Experiment gives HgIn2Te4 (I-42m) a band gap of 0.9 eV (defect stannite, single crystal, 300 K, direct, E perpendicular to c, electroreflectance). HSE06 gives HgIn2Te4 [I-42m] a theoretical bandgap of 1.2 eV.
HSE06 gives Si6ICl2 [C2/m] a theoretical bandgap of 1.7 eV.
r2SCAN+rVV10 predicts that NaAg2Pr3Br12 [P3] (remark: 4f levels left out) has a theoretical bandgap of 3.4 eV.
HSE06 gives sodium tantalum oxide (NaTaO2) [R3m] a theoretical bandgap of 2.4 eV.
HSE06 predicts that CsRb2BiF6 [Pmmm] has a theoretical bandgap of 5.7 eV.
HSE06 predicts that Sc2Se2S [Immm] has a theoretical bandgap of 1.1 eV.
When AlP (phase not stated) is measured, the band gap is 2.45 eV (approximate). DD-r2SCANH predicts that wurtzite AlP [P63mc] has a theoretical bandgap of 3.0 eV.
PBEsol predicts that scandium chloride (ScCl2) [R3m] has a theoretical bandgap of 0.0 eV.
HSE06 predicts that zinc titanium tin oxide (Zn2TiSnO6) [R3] has a theoretical bandgap of 4.5 eV.
DD-r2SCANH with spin-orbit coupling predicts that gallium rhodium oxide (GaRhO3) [P63/mmc] has a theoretical bandgap of 3.6 eV.
HSE06 predicts that InBi2Te4I [C2/m] has a theoretical bandgap of 1.1 eV.
HSE06 predicts that LiWO3(OH)·H2O [P21] has a theoretical bandgap of 3.7 eV.
HSE06 gives ordered K0.75Na0.25F [Pm-3m] a theoretical bandgap of 7.9 eV.
r2SCAN gives UBaNa2OS4 [P4/mmm] a theoretical bandgap of 0.2 eV.
HSE06 predicts that Sr2CdAs2 [Cmc21] has a theoretical bandgap of 1.2 eV.
r2SCAN+rVV10 predicts that barium platinum telluride (Ba3PtTe2) [Immm] has a theoretical bandgap of 1.9 eV.